single Al adatom on 1.5% biaxially tensile-strained Ti(0001)
functional: transition-state theory on RPBE with PBEsol's prefactor
remark: not checked against measurements
jump rate per path along the easiest diffusion direction at 25 °C: 7.7e+10 s⁻¹
jump rate per path along the easiest diffusion direction at 100 °C: 1.7e+11 s⁻¹

individual Mg atom on the (0001) surface of Os
functional: transition-state theory on RPBE with r²SCAN+rVV10's prefactor
remark: the same calculation in r2SCAN+rVV10 missed its lab check on barriers
jump rate per path along the easiest diffusion direction at 25 °C: 8.7e+10 s⁻¹